clean Au(111), reaction N2H4 → NH2* + NH2* (dissociative adsorption), A = 1.16 nm² per surface cell
functional: transition-state theory on r2SCAN+rVV10
remark: this method missed its lab check on barriers
common logarithm of the rate constant in s⁻¹ for the adsorbed reactant to cross the barrier at 400 °C: 2.9

platinum dialuminide (Fm-3m), iodine in an interstitial position, most stable configuration, I on the site of a displaced Pt atom, 8 Al and 1 Pt neighboring I, host Pt left off lattice positions
functional: DFT-r2SCAN
I LVM energy (lowest of 3 modes, fixed host): 12 meV
second-lowest of the three local vibrational mode energies of I (host atoms fixed): 12 meV
highest of the three localised-mode energies of iodine (frozen host): 14 meV

beta-silicon nitride, substitutional iridium on the silicon site, direction-averaged, q = +1, n_def = 1e20 cm⁻³, carrier-phonon scattering not included
functional: r2SCAN + T-matrix and Boltzmann transport
remark: this method missed its lab check on dopants that give free carriers; the defect's scattering is probably a little low; this method makes the pure crystal's conductivity far too high
phonon thermal conductivity at 200 K: 63.2 W/m·K
phonon thermal conductivity at 400 K: 44.9 W/m·K
phonon thermal conductivity at 600 K: 35.0 W/m·K

a-Al2O3 functionalized with OH at 7.2 groups/nm², C atom (in a molecule with no bond to the surface; bonded to 2 H, C and Ru; one of 2 alike) of intact adsorbed (2,4-dimethylpentadienyl)(ethylcyclopentadienyl)ruthenium, areal coverage of 0.90 per square nanometer
functional: r2SCAN+rVV10
remark: one small patch, and a learned potential made the glass; the surface is metastable, as it has a lower form
length of the shortest carbon–hydrogen bond: 1.08 Å
largest bond length d(C–H): 1.09 Å
bond length d(C-C): 1.43 Å
bond distance R(C–Ru): 2.17 Å
height above the topmost non-hydrogen atom of the adsorbate-free surface: 2.2 Å

hydroxylated α-cristobalite SiO2(101) with 4.9 single silanols per nm², reaction O-Co(iPr-amd)* + H2 → O-CoH* + HiPr-amd (co-reactant's ligand exchange; following O-H* + Co(iPr-amd)2 → O-Co(iPr-amd)* + HiPr-amd; the grafted Co is bonded to one O and one OH of the surface; iPr-amd = N,N'-diisopropylacetamidinato), A = 1.63 nm² per surface cell
functional: RPBE//r2SCAN+rVV10
remark: not checked against measurements; the reference surface isn't in its lowest form; the reference surface relaxed to a lower form
binding energy before reaction (negative if bound): 0.06 eV
energy of reaction between isolated reactants and isolated products: 0.50 eV
best-site reaction energy including product desorption, from separated reactants to separated products (best of the sites found): 0.43 eV
reaction energy from separated reactants to adsorbed products, before desorption: 0.10 eV
E_des (product): 0.41 eV

amorphous Ga-Zn-O with Ga:Zn = 1:5, Zn atom (bonded to 4 O; 3.14 Å from the defect) at an O vacancy (charge 0; the missing O was bonded to 4 Zn; nearest metals Zn at 1.6 Å, Zn at 1.7 Å, Zn at 1.7 Å, Zn at 2.0 Å and Zn at 3.1 Å)
functional: DFT-r2SCAN
remark: not checked against measurements; a learned potential made the glass; with the core hole its sign may differ
initial-state ΔBE(Zn 1s) vs. the Zn mean in the defect-free film: 0.63 eV
initial-state Zn 1s core-level binding energy shift relative to the same atom in the defect-free structure: 0.07 eV

bare AlAs(110), reaction Sb2(g) → Sb2* (adsorption of a growth species), in-plane supercell area of 1.36 nm²
functional: HSE06-D3(BJ)//r2SCAN+rVV10
remark: not checked against measurements
energy of adsorption (negative = bound): -2.43 eV

gas-phase reaction Mo(N(CH3)2)4 + cyclo[NHSiH2NHSiH2] → Mo(NHSiH2NHSiH2N(CH3)2)(N(CH3)2)3, second reactant: a molecular model of a silazane ring of two Si; surface modeled: silicon nitride
functional: r2SCAN-D4 on a saddle from the learned potential OrbMol-v2
remark: not checked against measurements; DFT didn't confirm this saddle; a structure keeps a stray imaginary mode
TS electronic energy relative to the isolated reactants (singlet surface, step 2 of 2): -46.0 kJ/mol

diamond-cubic germanium (Fd-3m), complex of a bismuth substitutional and a gallium substitutional, minimum-energy configuration at every charge state
functional: DD-r2SCAN
relaxation volume in charge state 0: 16.4 Å³
slope of the defect formation energy versus biaxial strain in the (001) plane (tensile positive) for charge state 0: -98 meV/%
strain derivative of the defect formation energy under uniaxial tension along [110], charge state 0: -48 meV/%

the aqueous cleavage of the Ge-H bond of GeH2(GeH3)-H (a cluster model of germanium) by NH2O⁻, 3 further explicit waters, etchant at 1 mol/L, associative path
functional: ωB97M-V/SMD//B3LYP-D4
remark: this method missed its lab check; no saddle was found, so a constrained structure stands in for it
electronic energy of the germanium–hydrogen bond cleavage transition state (TS2) referenced to the infinitely separated reactants: 71.1 kJ/mol

gas-phase protolysis SiH(N(CH3)2)3 + CH3OH → Si(N(CH3)2)3(OCH3) + H2
functional: transition-state theory with Eckart tunneling on ωB97M-V//ωB97X-D3(BJ)
remark: this method missed its lab check on rates
log10 per-collision reaction probability (HPL, 100 °C): -23.3
log10 per-collision reaction probability (HPL, 200 °C): -19.7
log10 per-collision reaction probability (HPL, 300 °C): -17.2
log10 per-collision reaction probability (HPL, 400 °C): -15.5

2H-aluminum nitride, ruthenium in an interstitial position, [defect] = 1×10²⁰ cm⁻³, q = +2, ignoring scattering from mobile carriers
functional: HSE06 (partly with r2SCAN force constants) + T-matrix and Boltzmann transport
remark: the same calculation in r2SCAN missed its lab check on dopants that give free carriers; the defect's scattering is probably a little low
average rate of phonon scattering by defects at 2 THz: 2.3 ns⁻¹
average rate of phonon scattering by defects at 3 THz: 14 ns⁻¹
average rate of phonon scattering by defects at 4 THz: 54 ns⁻¹
average rate of phonon scattering by defects at 6 THz: 230 ns⁻¹
average rate of phonon scattering by defects at 8 THz: 160 ns⁻¹
average rate of phonon scattering by defects at 12 THz: 190 ns⁻¹

substitutional fluorine impurity (F_O) in low-density (4.75 g cm⁻³) amorphous InGaZnO4, mean value over the sites
functional: HISS
remark: a learned potential made the glass; not checked against measurements; some of its traps are shallow in r2SCAN, and may ionise in a larger cell
charge-state transition level (+1/-1) under the CBM: -0.10 eV

bare Ta(110), ordered monolayer of the thiol C11H24OS (R-SH → RS* + ½ H2, R = 11-hydroxyundecyl), 4.35 molecules per nm², 1 per cell
functional: BEEF-vdW on rev-vdW-DF2 geometries
remark: not checked against measurements
SAM formation energy per molecule vs the unfunctionalized surface and gas-phase precursor (negative if exothermic): -3.29 eV
work function Φ of the uncoated substrate: 5.01 eV

Si0.5Ge0.5(100)-(2×1), with one H on each dimer atom, recoil ejection of SiH from the surface, kick 50° from the outward normal at a random open azimuth to the group SiH as a whole, which has 3 Si-Ge bonds to the surface and whose Si lies 1.47 Å below the highest atom, 1.22 nm² cell at 0 K
functional: HSE06 on r2SCAN geometries
remark: not checked against measurements
frozen-geometry removal energy E_rem of neutral SiH: 6.60 eV

short-circuited Ir(001)/PbZr0.5Ti0.5O3(001)/Ir(001) capacitor with a tetragonal P4mm film, 17 cation planes thick, ending in PbO, ordered alloy, fcc Ir strained to fit the film, abrupt single-domain model
functional: RPBE on r2SCAN+rVV10 geometries
remark: the same calculation in HSE06 missed its lab check
n-type Schottky barrier with polarisation pointing away from the interface: 1.22 eV
φBn at the interface where P points from the film into the electrode: 1.28 eV
hole barrier height for polarization directed away from the interface: 1.27 eV
hole barrier Φh at the interface with positive bound polarization charge: 1.20 eV